{"formula": "Cs2La2Ti3O10", "sg": "I4/mmm", "xc": "r2SCAN+U", "magnetic moment [μB/atom]": 0.00}